First-principles data

LAK on r2SCAN geometries predicts that an In atom (with a share of the trapped electrons; neighbours O at 2.08, 2.20, 2.23 and 2.27 Å; nearest metal In at 3.09 Å; 1.98 Å from the defect) at an O vacancy (charge 0; the missing O was bonded to 4 In; nearest metals In at 1.7 Å, In at 2.0 Å, In at 2.3 Å, In at 2.7 Å and In at 3.4 Å) in amorphous In<sub>2</sub>O<sub>3</sub> (a-In<sub>2</sub>O<sub>3</sub>) (remark: such values missed their lab check, which had only other elements; a learned potential made the glass) has a quadrupole coupling C_Q of ¹¹⁵In of -140 MHz and a field-gradient asymmetry η of 0.88. r2SCAN molecular dynamics predicts that the recoil ejection of HfCl2 from the surface of reconstructed, initially unterminated m-HfO<sub>2</sub>(001) with 2 Cl substituting for each O (2.8 per nm²) (kick along the outward normal to the group HfCl2 as a whole with ligands that it shared with its neighbours, which has 3 Hf-O and 2 Cl-Hf bonds to the surface and whose Hf lies 2.27 Å below the highest atom, 1.06 nm² cell at 0 K) (remark: not checked against measurements; may be off, as the trajectory didn't conserve energy well; a weaker kick sends it skimming sideways, and might free it in the end; the threshold for a recoil of one of its atoms alone could be quite different) has a threshold recoil energy (at which the Hf leaves as HfCl2O) of 11.2 eV. r²SCAN gives decohesion at a (110) layer of copper atoms substituting for nickel in AlNi (Pm-3m) (2.16 Cu per nm² or 1 per 4 primitive cells of the plane, neutral cell, cut between atomic planes 2.02 Å apart, with Ni and Al outermost on both sides) (remark: not checked against measurements) a change in the relaxed work of separation per Cu atom (its segregation energy from the crystal to the new surface, negative if it embrittles) of -0.37 eV, a relative change in the relaxed work of separation (from the pure crystal's) of -3.6 % and a relaxed work of separation (both faces together) of 3.43 J/m². LAK on r2SCAN geometries predicts that a Zn atom (bonded to 4 O; 3.14 Å from the defect) at an O vacancy holding one H (charge +1; as H on metal; the missing O was bonded to 3 Zn; nearest metals Zn at 1.7 Å, Zn at 1.8 Å, Zn at 2.7 Å, Zn at 2.9 Å and Zn at 3.2 Å) in amorphous In-Zn oxide (In:Zn = 1:2) (remark: such values missed their lab check; a learned potential made the glass) has a quadrupole coupling C_Q of ⁶⁷Zn of 28.1 MHz. DD-PBE0 on HSE06 geometries predicts that silver incorporated on the silicon sublattice in 4H-CSi (4H polytype, charge +1, spin 1, on the hexagonal site of Si, about C1 symmetry, nucleus: Si with 4 C at 1.85 to 1.88 Å, 1.85 Å from the atom with the most spin) (remark: the isotropic part lacks core polarization) has an isotropic ²⁹Si hyperfine coupling a of 9.29 MHz and an axial ²⁹Si hyperfine coupling b (A∥ = a + 2b) of 0.15 MHz. optB86b-vdW on r2SCAN geometries gives indium incorporated on the titanium sublattice in NTi<sub>2</sub> (P4<sub>2</sub>/mnm) (rich limits set by the pure elements or spontaneous vacancies, ignoring other compounds) (remark: not checked against measurements) a solution energy (Ti-rich, In from bulk In) of 3.93 eV and a solution energy (N-rich, In from bulk In) of 1.76 eV. r²SCAN predicts that diffusion of the Cu self-interstitial along the coincidence interface of Al-terminated θ-CuAl2(001) with N-terminated WC-type TaN(0001) (matched at 3:15 surface cells, rotated by 15°, TaN strained by 0.1% and -3.7%) (remark: this method missed its lab check; an idealized interface) has a segregation energy from the same defect in bulk CuAl2 (negative if bound) of -1.28 eV. BEEF-vdW on rescaled rev-vdW-DF2 geometries predicts that Sc in place of one W atom 4.6 Å below the W(100) surface (remark: the same calculation in rev-vdW-DF2 missed its lab check on pure metals) has a substitution energy (Sc taken from solid Sc, W returned to solid W) of 0.68 eV. PBE0-D3(BJ) on r2SCAN+rVV10 geometries predicts that the reaction B-O + H2 → B-H + H-O of one molecule with one B-O bond in boron-doped amorphous silica (4 B per 15 Si, Si<sub>30</sub>B<sub>8</sub>O<sub>72</sub> supercell) (at one 1.38 Å bond picked for a low product, with the attacked B bonded to 3 O, and the leaving O to 2 B at an angle of 130° to the bond) (remark: barely checked against measurements; the glass is a bond-switching model; probably about 0.2 eV too low, to judge by coupled cluster on molecules) has a transition-state energy (relative to the free gas and the empty glass) of 1.85 eV and an activation barrier (from the molecule's lowest state beside the bond) of 1.97 eV. HSE gives chlorine incorporated on the oxygen sublattice neighboring an oxygen monovacancy in baddeleyite (O<sub>2</sub>Zr) (charge +2, spin 1/2, on the O site with 3 Zr at a mean 2.09 Å and the O site with 3 Zr at a mean 2.09 Å, about C1 symmetry, nucleus: Zr with 6 O at 2.05 to 2.27 Å, with the most spin) (remark: hardly checked against measurements for such a metal; much of the isotropic part may be the PAW potential's error; the isotropic part is numerically unsure by about 3 MHz; the orbital term is left out, and may be large; the isotropic part lacks core polarization) an isotropic ⁹¹Zr hyperfine coupling a of -30.0 MHz. HSE06 ΔSCF on r2SCAN geometries predicts that the nearest metal to an H on metal at interstitial H (charge -1) in amorphous In-Ga-O with In:Ga = 2:1 (remark: not checked against measurements; a learned potential made the glass; some sites include a lasting rearrangement of the glass; most sites probably have a lower form) has a scatter (1σ) of the core-level In 3d binding-energy shift (over 21 sites where that is In) of 0.28 eV. LC-ωPBE-D3(BJ)/SMD//B3LYP-D4 predicts that the aqueous cleavage of the Si-O bond of Si(NH2)(OH)2-OSiH3 (a cluster model of silicon oxynitride) by H3PO4 with H3O⁺ (3 further explicit waters, etchant at 1 mol/L, its parts already together, associative path) (remark: this method missed its lab check; B3LYP-D4 and ωB97M-V disagree, so the saddle may be misplaced) has a Gibbs energy barrier at 25 °C (largest rise from the reactants or any minimum reached first) of 44.7 kJ/mol and a log10 of the Eyring rate per bond in s⁻¹ (25 °C, 1 mol/L of preassociated etchant) of 5.0. r²SCAN gives AlP (110) (F-43m) (19.4 Å slab, relaxed in the 1×1 cell, cut between atomic planes 1.94 Å apart, with Al and P outermost on both sides, for the Al atom 2.02 Å below the outermost atom) an outward displacement from the bulk site of 0.09 Å, a lateral displacement from the bulk site of 0.02 Å, a Bader charge of 2.11 e and a shortest Al-P distance of 2.361 Å. HSE06 on r2SCAN geometries gives the F-43m phase of GaP with Si-for-P substitution at 6.25% of the P positions (doping level 1.5×10²¹ cm⁻³) (periodic array of neutral dopants, at the undoped r2SCAN lattice, no spin-orbit coupling) (remark: this method missed its lab check) a computed change in the band gap (undoped host with as many holes in jellium) of 0.012 eV, an optical effective mass (undoped host with as many holes in jellium) of 0.475 m_e and a unscreened plasma energy (undoped host with as many holes in jellium) of 2.12 eV. TASK predicts that Mo on Al's site near the interface of amorphous Al2O3 on monolayer MoS2 (2.3 Å into the amorphous Al2O3 from interface 1, at a site bonded to 4 O) (remark: one site in one model; one charge is only metastable; includes a wider rearrangement of the stack; not converged with the cell's size; a broken-symmetry spin state; its depth differs with its charge; the same calculation in HSE06 missed its lab check) has a transition level above valence band of monolayer MoS2 (0/-1) of 3.19 eV. HSE06-D3//r2SCAN+rVV10 predicts that GaMe3 adsorbed on Ge(111), with one Cl on each top Ge atom (coverage 0.80 per nm², intact) (remark: not checked against measurements) has an adsorption energy (negative if bound) of -0.41 eV. PBE0-D3(BJ) on r2SCAN+rVV10 geometries predicts that one triplet O2 molecule in non-crystalline TiSi<sub>2</sub>O<sub>6</sub> (at one cell's lowest site, centred 2.61 Å from the nearest atom of the undisturbed glass, closest contact O to Ti 2.57 Å) (remark: not checked against measurements; a learned potential made the glass; the search can miss sites where the gas takes an electron or reacts) has a solution energy (from the free gas, negative if bound) of -0.04 eV. ωB97M-V/SMD//B3LYP-D4 gives the second transition state in the aqueous cleavage of the Si-Si bond of SiH2(OH)-SiH3 (a cluster model of silicon) by water (helped by NH3) (3 further explicit waters, etchant at 1 mol/L, associative path; at this point: Si-Si breaks) a Si-Si Wiberg bond order (bond to the leaving group) of 0.40, an intrinsic atomic orbital charge on the central Si of 1.22 e and an intrinsic atomic orbital charge on the leaving Si of -0.17 e. r2SCAN+rVV10 predicts that the band of the antisymmetric deformation of CH3 bonded to C (4 modes per cell) at the reacting site after the step ZnEt2 → ZnEt* + Et* on bare (111)-oriented Ir (1.0 nm² cell) (remark: not checked against measurements; noisy force constants; the product may have lower forms) has an infrared intensity (per cell, field normal to the surface) of 2.0 km/mol. optB86b-vdW gives 6L WSe<sub>2</sub> with layer sequence AbA–BcB–CaC–BcB–AbA–BcB (bottom to top) (sites lettered from the bottom, anions in capitals) (remark: not checked against measurements) a valence band maximum relative to the vacuum above of -5.028 eV and a conduction band minimum relative to the vacuum above of -3.975 eV. r2SCAN+rVV10 with HSE06 band edges gives an interstitial ruthenium atom in BiSbTe<sub>3</sub> (P2/m) (an ordered alloy, in the growth that favours it most, with chemical potentials relative to the elements of -0.92 eV for Ru) (remark: an unsure finite-size correction; a lower state may be missing; the defect may not keep this charge in a larger cell; not checked against measurements) a formation energy with Fermi level at valence band top (charge +4) of 2.36 eV and a formation energy with Fermi level at valence band top (charge +3) of 2.20 eV. r2SCAN+rVV10 predicts that W(NtBu)2(NMe2)2 adsorbed on bare rutile SnO2(110) (coverage 0.58 per nm², intact) (remark: partly dissociated, with a bond stretched by over 18%; the gap nearly closes, so it's sensitive to the cell and method) has a nonlocal dispersion term of the adsorption energy of -1.19 eV. harmonic transition-state theory on r2SCAN+rVV10//rev-vdW-DF2 predicts that the cleavage of AlCl₄* into AlCl₃* and Cl* on the Al/Cu-terminated (101) surface of θ-phase CuAl₂ (remark: the same calculation in rev-vdW-DF2 missed its lab check on barriers) has a log10 of the forward rate constant in s⁻¹ (200 °C) of 11.4, a log10 of the forward rate constant in s⁻¹ (300 °C) of 11.6, a log10 of the forward rate constant in s⁻¹ (400 °C) of 11.7 and a log10 of the backward rate constant in s⁻¹ (300 °C, per site at unit coverages) of 4.6. r2SCAN+rVV10 gives a top Ti atom (originally bonded to 4 O and 2 F) carrying 2 NMe2 (the surface has 2 F fewer) on fluorinated anatase TiO2(101), with 10.3 F per nm² (1.16 nm² cell) (remark: a state may be metastable) a Bader charge of the Ti atom of 2.21 e, a total Bader charge of the ligands of -0.66 e, an outward displacement of the Ti atom of 0.30 Å, a length of the Ti atom's shortest bond to the surface of 1.94 Å and a number of the Ti atom's remaining bonds to the surface of 4. PBEsol ΔSCF on HSE06 geometries gives a Ge atom (bonded to 1 F at 1.78 Å and 3 Ge at 2.45 to 2.46 Å; bonded to the added F; 0.7 Å into the Ge from the interface) at a Ge dangling bond (backed by three Ge) with added F (charge 0; 0.1 Å into the amorphous HfO2 from the interface) in a stack of HfO<sub>2</sub>/Ge(001) interface (remark: atoms' shifts narrowly missed their lab check; one small model of the interface; includes a wider rearrangement of the stack; atoms move off their sites) a core-level Ge 2p binding-energy shift (relative to the same atom without the defect) of 0.32 eV, an initial-state part of the Ge 2p shift (relative to the same atom without the defect) of 0.12 eV and a final-state (screening) part of the Ge 2p shift (relative to the same atom without the defect) of 0.20 eV. ωB97M-V//r2SCAN+rVV10 predicts that the etch reaction SrF2(s) + CF3COOH(g) → SrF(CF3COO)(g) + HF(g) of crystalline SrF<sub>2</sub> (Fm-3m) (remark: only r2SCAN+rVV10 has a lab check's verdict) has an overall reaction energy per atom removed of 4.02 eV. rev-vdW-DF2//r2SCAN+rVV10 predicts that the reaction MoOCl4 → MoOCl3* + Cl* (dissociative adsorption) on Pt(111) surface, no adsorbates or surface termination groups (1.07 nm² cell) (remark: not checked against measurements; its electronic state is in doubt; the path was followed in a higher electronic state) has a reaction energy (from the separated reactants to the product) of -2.17 eV. rev-vdW-DF2 predicts that CHCHCH adsorbed on Si/Ti-terminated C54-TiSi2(131) (axes a < b < c) has a net Bader charge on the adsorbate of -1.88 e, a work function change on adsorption (one adsorbate per 1.11 nm²) of -0.22 eV and a highest harmonic wavenumber of the adsorbate of 3073 cm-1. LAK on r2SCAN geometries gives an O atom (bonded to 2 In and 1 Zn; 3.61 Å from the defect) at interstitial H (charge +1; as a hydroxyl; nearest metals In at 2.4 Å, Zn at 2.4 Å, In at 2.7 Å, Zn at 2.7 Å and In at 2.7 Å) in amorphous In-Zn oxide (In:Zn = 1:1) (remark: such values missed their lab check; a learned potential made the glass) a quadrupole coupling C_Q of ¹⁷O of 4.08 MHz. r2SCAN ΔSCF predicts that an O atom (of a hydroxyl; neighbours Zn at 1.89 Å (which has 4 O), Zn at 1.98 Å (4 O); H at 0.970 Å; 0.97 Å from the defect) at interstitial H (charge -1; as a hydroxyl; nearest metals Zn at 2.4 Å, Zn at 2.4 Å, Zn at 2.6 Å, Zn at 2.7 Å and Zn at 3.2 Å) in amorphous Ga-Zn oxide (Ga:Zn = 1:1) (remark: a learned potential made the glass; metals trap two of the electrons; includes a lasting rearrangement of the glass; without the cell's charged background, about 0.2 eV higher per unit of positive charge) has a core-level O 1s binding-energy shift (relative to its element's mean in the defect-free film) of 0.73 eV. ωB97M-V//r2SCAN+rVV10 predicts that the reaction PH2C(CH3)3(g) → PH2* + C(CH3)3* (dissociative adsorption) at two neighbouring rebonded atoms at a step's foot (bare Si and bare Si) on otherwise hydrogen-terminated Si(001) 2x1 surface with rebonded SB-type steps (4.73 nm² cell) (remark: not checked against measurements) has a reaction energy (from the separated reactants to the product) of -3.29 eV. ωB97X-D3(BJ) gives gaseous Hf(CH3O)2F2 a dipole moment of 3.43 D.